formula & case & functional & remark & result \\
\hline
amorphous In-Ga-Zn oxide (In:Ga:Zn = 5:1:6) & hydroxyl's O at interstitial H (charge +1) & LAK with a full core hole on r2SCAN geometries & such values missed their lab check; a learned potential made the glass; some sites include a lasting rearrangement of the glass & O K-edge XAS centroid (528–548 eV, 1 eV broadening, calibrated to the measured ZnO peak, averaged over 16 sites) 539.21 eV; centroid energy E$_c$ of the O K-edge X-ray absorption spectrum (integration window 528–548 eV, 1 eV broadening, measured ZnO peak as energy calibrant, smallest value for 16 sites) 538.77 eV; max E$_{centroid}$ across 16 sites for O K-edge XAS (528–548 eV, 1 eV broadening, calibrated on the measured ZnO peak) 539.50 eV; O K-edge centroid scatter (1σ, 16 sites) 0.22 eV; centroid of the O K-edge X-ray absorption spectrum from 528 to 548 eV, broadened by 1 eV, aligned to the experimental peak of ZnO and averaged over the 8 O sites coordinated by 2 In and 1 Zn 539.14 eV; centroid of the O K-edge X-ray absorption spectrum from 528 to 548 eV, broadened by 1 eV, aligned to the experimental peak of ZnO and averaged over the 5 O sites coordinated by 1 In and 2 Zn 539.31 eV \\
amorphous InGaZnO_x (In/Ga/Zn molar ratio 4/1/1) & O atom (of those within 4 Å) whose 1s level changes most at an O vacancy (charge +2) & r2SCAN with half a core hole & such values missed their lab check; a learned potential made the glass; some sites include a lasting rearrangement of the glass & intensity-weighted mean energy of O K-edge absorption in the 528–548 eV range, averaged over the 3 sites where the absorber bonds to 2 In, 1 Ga and 1 Zn, with spectra broadened by 1 eV and calibrated to the measured peak of ZnO 538.54 eV; E$_{centroid}$ (O K-edge XAS, 528–548 eV, 1 eV broadening, calibrated to expt. ZnO peak, avg. of the 3 sites bonded to 3 In) 538.21 eV; average defect-induced shift in the oxygen K-edge absorption onset over 16 sites, each referenced to the same atom without the defect -0.35 eV; change in onset energy of an atom's O K-edge absorption on introducing the defect, lowest of 16 sites -1.23 eV; O K-edge absorption onset shift relative to the same atom without the defect, maximum over 16 sites 0.36 eV; spread (1 s.d.) of the X-ray absorption onset shift at the oxygen K edge among 16 sites 0.40 eV \\
amorphous InGaZnO_x (In/Ga/Zn molar ratio 2/1/2) & O atom (of those within 4 Å) whose 1s level changes most at an O vacancy (charge +2) & r2SCAN with half a core hole & such values missed their lab check; a learned potential made the glass; some sites include a lasting rearrangement of the glass & max E$_{centroid}$ across 16 sites for O K-edge XAS (528–548 eV, 1 eV broadening, calibrated on the measured ZnO peak) 539.18 eV; O K-edge centroid scatter (1σ, 16 sites) 0.30 eV; average defect-induced shift in the oxygen K-edge absorption onset over 16 sites, each referenced to the same atom without the defect -0.30 eV; change in onset energy of an atom's O K-edge absorption on introducing the defect, lowest of 16 sites -1.78 eV; O K-edge absorption onset shift relative to the same atom without the defect, maximum over 16 sites 0.22 eV; spread (1 s.d.) of the X-ray absorption onset shift at the oxygen K edge among 16 sites 0.52 eV \\
amorphous In-Ga-Zn oxide (In:Ga:Zn = 3:1:2) & O atom (of those within 4 Å) whose 1s level changes most at an O vacancy (charge 0) & r2SCAN with half a core hole & such values missed their lab check; a learned potential made the glass; some sites may ionize in a larger cell; some sites include a lasting rearrangement of the glass & max E$_{centroid}$ across 14 sites for O K-edge XAS (528–548 eV, 1 eV broadening, calibrated on the measured ZnO peak) 539.25 eV; O K-edge centroid scatter (1σ, 14 sites) 0.29 eV; average defect-induced shift in the oxygen K-edge absorption onset over 14 sites, each referenced to the same atom without the defect -0.34 eV; change in onset energy of an atom's O K-edge absorption on introducing the defect, lowest of 14 sites -0.87 eV; O K-edge absorption onset shift relative to the same atom without the defect, maximum over 14 sites 0.10 eV; spread (1 s.d.) of the X-ray absorption onset shift at the oxygen K edge among 14 sites 0.27 eV \\